the gas-phase reaction Si(SiH3)(OMe)3 → Si(OMe)3 + SiH3 was studied in ωB97M-V//PBE0-D3(BJ), where its bond dissociation enthalpy at 298 K equals 340.7 kJ mol⁻¹, its ΔG$_{rxn}$ at 298 K and 1 bar equals 294 kJ mol⁻¹, its ΔG$_{rxn}$ at 500 K and 1 bar equals 261 kJ mol⁻¹ and its ΔG$_{rxn}$ at 700 K and 1 bar equals 229 kJ mol⁻¹.

the gas-phase reaction HfHCl3 → HfHCl2 + Cl was studied in r2SCAN-D4//PBE0-D3(BJ) (remark: not checked against measurements), where its bond dissociation enthalpy at 298 K equals 525.0 kJ mol⁻¹.

the gas-phase reaction SbMe2(NHtBu) → SbMe2 + NHtBu was studied in PBE0-D3(BJ) (remark: not checked against measurements), where its bond dissociation enthalpy at 298 K equals 240.6 kJ mol⁻¹ and its reaction entropy ΔS$_{r}$ (298 K, 1 bar) equals 186 J/(mol K).

Within PBE0-D3(BJ), the gas-phase reaction Co(CF3)(CO)4 → Co(CF3)(CO)3 + CO (remark: this method missed its lab check; a ground state's spin is unsure) is found to have a bond dissociation enthalpy at 298 K of 134.0 kJ mol⁻¹ and a reaction entropy ΔS$_{r}$ (298 K, 1 bar) of 177 J/(mol K).

the gas-phase reaction CHBr3 → CHBr2 + Br was studied in ωB97M-V//PBE0-D3(BJ), where its bond dissociation enthalpy at 298 K equals 242.7 kJ mol⁻¹, its ΔG$_{rxn}$ at 298 K and 1 bar equals 198 kJ mol⁻¹, its ΔG$_{rxn}$ at 500 K and 1 bar equals 168 kJ mol⁻¹ and its ΔG$_{rxn}$ at 700 K and 1 bar equals 137 kJ mol⁻¹.

Within ωB97M(2)//PBE0-D3(BJ), the gas-phase reaction Ta(NEt)Cl3 → Ta(NEt)Cl2 + Cl is found to have a bond dissociation enthalpy at 298 K of 475.1 kJ mol⁻¹.

Within ωB97M-V//PBE0-D3(BJ), the gas-phase reaction HfCp(NH2)3 → HfCp(NH2)2 + NH2 (remark: not checked against measurements) is found to have a bond dissociation enthalpy at 298 K of 428.7 kJ mol⁻¹, a ΔG$_{rxn}$ at 298 K and 1 bar of 377 kJ mol⁻¹, a ΔG$_{rxn}$ at 500 K and 1 bar of 343 kJ mol⁻¹ and a ΔG$_{rxn}$ at 700 K and 1 bar of 311 kJ mol⁻¹.

the gas-phase reaction BCl3(NH2Me) → BCl3 + MeNH2 was studied in r2SCAN-D4//PBE0-D3(BJ) (remark: this method missed its lab check), where its bond dissociation enthalpy at 298 K equals 122.6 kJ mol⁻¹.